Calculated properties

the reaction MoOF3* → MoF3* + O* on Mo(321) by r2SCAN+rVV10//rev-vdW-DF2 (remark: this method puts whole depositions too far uphill) -> reaction energy with each species adsorbed separately -0.25 eV
gaseous (CH3)2SiOSi(CH3)2OCH3 by ωB97M-V//ωB97X-D3(BJ) (remark: not checked against measurements) -> EA_ad 1.21 eV
CHCCHC* → CCHCC* + H* on Co(0001) by optB88-vdW//rev-vdW-DF2 (remark: not checked against measurements) -> reaction energy with each species adsorbed separately 0.38 eV
non-crystalline InGaZnO₄, O atom (neighbours Ga at 1.97 Å (which has 4 O), Zn at 2.04 Å (4 O), Zn at 2.09 Å (4 O), In at 2.17 Å (4 O); 3.3 Å from the defect) at an O vacancy holding one H (charge 0; as H on metal; the missing O was bonded to 2 In, 1 Ga and 1 Zn; nearest metals Ga at 2.1 Å, In at 2.2 Å, Zn at 2.3 Å, In at 2.3 Å and Zn at 3.3 Å) by HSE06 on r2SCAN geometries (remark: not checked against measurements; a learned potential made the glass; the structure isn't a minimum in HSE06; it may ionize in a larger cell; this form is never the stable one in HSE06) -> ¹⁷O isotropic hfcc -53.5 MHz, smallest-magnitude principal value of the ¹⁷O hyperfine tensor -44.0 MHz, intermediate-magnitude principal value of the ¹⁷O hyperfine tensor -44.2 MHz, largest-magnitude principal value of the ¹⁷O hyperfine tensor -72.2 MHz